Simulation summary

Task: estimate the ωB97X-D3(BJ) result for gaseous RuMe(CO)2⁺ (singlet, cation of: dicarbonyl(methyl)ruthenium).
Answer: zero-point energy 1.466 eV

Q: What does ωB97X-D3(BJ) give for gaseous Al(OiPr)3⁻ (doublet, anion of: triisopropoxoaluminium)?
A: The zero-point energy is 8.026 eV.

Task: estimate the ωB97X-D3(BJ) result for gaseous SbMe2(iPr) (name: isopropyldimethylantimony).
Answer: zero-point energy 4.545 eV

Q: What does ωB97X-D3(BJ) give for gaseous AsH2Me⁺ (doublet, cation of: methylarsine)?
A: The zero-point energy is 1.429 eV, the lowest harmonic wavenumber is 154 cm-1 and the highest harmonic wavenumber is 3207 cm-1.

Q: What does ωB97X-D3(BJ) give for gaseous Si(OMe)4 (name: tetramethoxysilane)?
A: The zero-point energy is 4.699 eV.

Q: What does ωB97X-D3(BJ) give for gaseous ZrMeF2⁻ (singlet, anion of: difluoro(methyl)zirconium)?
A: The zero-point energy is 0.985 eV, the lowest harmonic wavenumber is 66 cm-1 and the highest harmonic wavenumber is 3089 cm-1.

Q: What does ωB97X-D3(BJ) give for gaseous Hf(NEtMe)2⁻ (doublet, anion of: bis(ethylmethylamido)hafnium) (remark: more diffuse functions might bind the anion more)?
A: The zero-point energy is 5.958 eV.

Q: What does ωB97X-D3(BJ) give for gaseous RuHCl3 (name: trichlorohydridoruthenium) (remark: a ground state's spin is unsure)?
A: The zero-point energy is 0.327 eV, the lowest harmonic wavenumber is 88 cm-1 and the highest harmonic wavenumber is 2335 cm-1.

Task: estimate the ωB97X-D3(BJ) result for gaseous CH2FI⁺ (doublet, cation of: fluoroiodomethane).
Answer: zero-point energy 0.801 eV, lowest harmonic wavenumber 252 cm-1 and highest harmonic wavenumber 3164 cm-1

Task: estimate the ωB97X-D3(BJ) result for gaseous SrS⁻ (doublet, anion of: strontium monosulfide).
Answer: zero-point energy 0.024 eV and harmonic wavenumber 381 cm-1

Q: What does ωB97X-D3(BJ) give for gaseous Ge(SiCl3)Cl3⁻ (doublet, anion of: trichloro(trichlorosilyl)germane)?
A: The zero-point energy is 0.257 eV, the lowest harmonic wavenumber is 21 cm-1 and the highest harmonic wavenumber is 571 cm-1.

Q: What does ωB97X-D3(BJ) give for gaseous TiCl(OMe)3 (name: chlorotrimethoxotitanium)?
A: The zero-point energy is 3.472 eV.